Calculated properties

amorphous phase of InGaZnO₄ (270 K/ps quench), H atom (neighbours Ga at 1.59 Å (which has 4 O); nearest O at 2.41 and 2.46 Å) at interstitial H (charge -1; as H on metal; nearest metals Ga at 1.6 Å, Zn at 2.3 Å, Zn at 2.5 Å, In at 3.1 Å and Ga at 3.1 Å) / DFT-r2SCAN (remark: such values missed their lab check, which had only other elements; a learned potential made the glass; usually not the lowest form at this charge) / quadrupole coupling C_Q of ²H: 0.067 MHz / field-gradient asymmetry η: 0.05